Calculations on a tungsten-for-hafnium substitution neighboring a strontium-for-hafnium substitution in monoclinic HfO2 (charge +1, spin 1/2, about C1 symmetry, nucleus: Hf with 7 O at 1.97 to 2.56 Å, 2.08 Å from the atom with the most spin) with DFT-HSE06 (remark: this charge is never the stable one) yield a spin density integrated over the atom's Voronoi cell of -0.014 electrons, an atomic s spin population ρ_s (PAW sphere) of -0.001 electrons, a p-orbital spin population in the atom's PAW sphere of -0.001 electrons and an atomic d spin population ρ_d (PAW sphere) of -0.013 electrons.
Calculations on the reaction SiBr3Cl* → SiBr2Cl* + Br* on Si-terminated hexagonal MoSi2(10-11) with RPBE//rev-vdW-DF2 (remark: the surface itself rearranges) yield a transition-state energy referenced to the vapor-phase reactant of 1.16 eV.
With rev-vdW-DF2, we obtain for the band of the Zn-C stretch of CH2 bonded to C and Zn (one mode per cell) at the reacting site before the step ZnEt* → Zn* + Et* (earlier: ZnEt2 dissociates at its bond to Et) on bare iridium (111) substrate (1.0 nm² surface cell) (remark: not checked against measurements) an integrated IR absorption intensity per cell, polarised along the surface normal of 2.0 km/mol.
Calculations on an O atom (bonded to 2 Ga and 2 Zn; to 1 Ga and 2 Zn without the defect; 1.78 Å from the defect) at an O vacancy (charge +2; the missing O was bonded to 1 In, 2 Ga and 1 Zn; nearest metals In at 2.0 Å, Ga at 2.0 Å, Zn at 2.2 Å, Ga at 2.4 Å and Ga at 3.4 Å) in In-Ga-Zn oxide (amorphous, 2:3:1 metal atomic ratio) with HSE06 on r2SCAN geometries (remark: such values missed their lab check; a learned potential made the glass; includes a lasting rearrangement of the glass) yield a C_Q (e²qQ/h) of ¹⁷O of -3.17 MHz.
With rev-vdW-DF2, we obtain for PtSSe (Se/Pt/S, bottom to top) atop monolayer ZrS2, AbC BaC stacking (stacking listed bottom to top, anions in uppercase, layers strained to a common in-plane lattice constant) (remark: not checked against measurements) a VB edge position relative to E_vac on the upper side of -6.558 eV and a conduction band minimum relative to the top vacuum level of -6.308 eV.
Calculations on the gas-phase dissociation MoO2Cl2(thf) → MoO2Cl2 + THF (thf: tetrahydrofuran) with r2SCAN-D4//ωB97X-D3(BJ) (remark: not checked against measurements) yield a bond cleavage energy at 0 K of 0.53 eV.
With HSE06 on r2SCAN geometries, we obtain for substitutional Zn on the Al site at the As-core 90° Shockley partial in AlAs (space group F-43m) (Burgers vector 1/6⟨112⟩, line along ⟨110⟩, glide plane (111), core structure: glide set, with the double-period reconstruction, one defect per 16.1 Å of line) (remark: the same calculation in r2SCAN missed its lab check in Si; includes the potential of a charged line, which depends on the cell) a binding energy to the dislocation (positive = attractive) at a Fermi level 0.77 eV above the VBM of 0.69 eV and a binding energy to the dislocation (positive = attractive) at a Fermi level 1.45 eV above the VBM of 0.69 eV.
Calculations on a platinum-for-aluminum substitution in 2H-AlN (charge -1, spin 1, about Cs symmetry, nucleus: N with 4 Al at 1.90 to 1.91 Å, 3.05 Å from the atom with the most spin) with DFT-HSE06 yield a smallest-magnitude principal value of the ¹⁴N hyperfine tensor of 5.41 MHz, a ¹⁴N principal hyperfine coupling constant (middle by magnitude) of 5.53 MHz, a ¹⁴N hyperfine A-tensor eigenvalue with the largest absolute value of 8.55 MHz and a core-polarization contribution to the ¹⁴N isotropic hyperfine coupling constant of -0.87 MHz.